First-principles data

trigonal Au₆La₂Si (P3̄m1, #164)
functional: DFT-PBEsol
enthalpy of formation: -0.6 eV atom⁻¹

orthorhombic CdCu₂GeSe₄ (Aem2, #39)
functional: DFT-PBEsol
enthalpy of formation: -0.3 eV atom⁻¹

monoclinic PtRuCa₂O₆ (C2/m, #12)
functional: DFT-PBEsol
enthalpy of formation: -1.8 eV atom⁻¹

monoclinic Ga₂CaSiO₆ (Cc, #9)
functional: SevenNet-l3i5 (machine-learned potential)
enthalpy of formation: -2.4 eV atom⁻¹